Calculated properties

According to r²SCAN, a H_{i} center in tetragonal zirconium silicate (ZrSiO4) in I4_1/amd, #141 (q = -1) has a mean Bader charge on 2 Si atoms at 1.6 Å from the defect centre of 3.15 e, a mean Bader charge on 2 O atoms at 2.0 Å from the defect centre of -1.44 e, a mean Bader charge on 4 O atoms at 2.2 Å from the defect centre of -1.46 e, a mean Bader charge on 2 Zr atoms at 2.8 Å from the defect centre of 2.74 e, a mean Bader charge on 2 O atoms at 3.3 Å from the defect centre of -1.45 e and a mean Bader charge on 3 O atoms at 3.5 Å from the defect centre of -1.49 e.

According to r2SCAN on r2SCAN+rVV10 geometries, a Si atom (bonded to O and 3 C) of intact adsorbed SiMe3(OH) on bare Ru(0001) (coverage 0.99 per nm²) has an initial-state Bader charge of Si (no core hole) of 2.89 e.

At the r2SCAN on r2SCAN+rVV10 geometries level, a Si atom (in C6H15O3Si; bonded to 3 O, and to O of the surface) of reacted Si(OEt)4 (split into C6H15O3Si (on Mo and O) and C2H5O (on Mo)) on Mo(110)-(2×1)-O (θ = 1/2, 3-fold hollow sites) (coverage 0.89 × 10¹⁴ cm⁻²) (remark: other products may be lower) shows an initial-state Bader charge of Si (no core hole) of 3.19 e, a net Bader charge of the core-ionized silicon atom, core-hole charge included of 3.39 e and a number of electrons gained by the adsorbate on core-hole formation from Bader analysis, which overestimates the charge transfer of 0.47.

At the r2SCAN on r2SCAN+rVV10 geometries level, a surface Si atom (bonded to 4 Ni and Si, and to N of the adsorbate; level with the adsorbate-free surface's top heavy atom; one of 2 alike) beside intact adsorbed benzotriazole on bare NiSi(010), in the setting Pnma, whose b is the shortest axis (coverage 0.89 per nm²) (remark: the thin slab distorts; the surface is metastable, as it has a lower form) shows an initial-state Bader charge of Si (no core hole) of 0.95 e, a net Bader charge of the core-ionized silicon atom, core-hole charge included of 0.27 e and a range (max − min) of Si 2p3/2 shifts over like atoms in the initial-state approximation of 0.12 eV.

According to r2SCAN on r2SCAN+rVV10 geometries, a surface Si atom (bonded to Si and 3 Ti, and to C of the adsorbate; 0.1 Å above the adsorbate-free surface's top heavy atom) beside intact adsorbed CO on pristine (001) facet of C54-type TiSi2 (coverage 0.64 × 10¹⁴ cm⁻²) (remark: the thin slab distorts; the surface is metastable, as it has a lower form) has an initial-state Bader charge of Si (no core hole) of 0.25 e and a net Bader charge of the core-ionized silicon atom, core-hole charge included of -0.41 e.

At the r2SCAN on r2SCAN+rVV10 geometries level, a surface Si atom (bonded to H and 3 Si; 0.3 Å below the adsorbate-free surface's top heavy atom) beside reacted H2Se (split into HSe (on Si) and H (on Si)) on clean Si(100)-p(2×2) with buckled dimers (coverage 0.85 × 10¹⁴ cm⁻²) (remark: other products may be lower) shows an initial-state Bader charge of Si (no core hole) of 0.73 e and a net Bader charge of the core-ionized silicon atom, core-hole charge included of -0.71 e.

At the r²SCAN level, a C_{Si}-H_{i} pair in β-silicon nitride (q = +1) shows a Bader charge of one Si atom 2.8 Å from the defect center of 3.09 e, a Bader charge of one Si atom 2.9 Å from the defect center of 3.09 e, a Bader charge of one Si atom 3.0 Å from the defect center of 3.08 e, a Bader charge of one N atom 3.1 Å from the defect center of -2.31 e, a Bader charge of one Si atom 3.1 Å from the defect center of 3.07 e and a Bader charge of one N atom 3.2 Å from the defect center of -2.31 e.

According to r2SCAN on r2SCAN+rVV10 geometries, a Si atom (bonded to 3 H and N, and to N of the surface) of intact adsorbed SiH3(NiPr2) on bare TiN(100) (coverage 0.86 per nm²) has an initial-state Bader charge of Si (no core hole) of 2.84 e, a net Bader charge of the core-ionized silicon atom, core-hole charge included of 2.11 e and a number of electrons gained by the adsorbate on core-hole formation from Bader analysis, which overestimates the charge transfer of 0.72.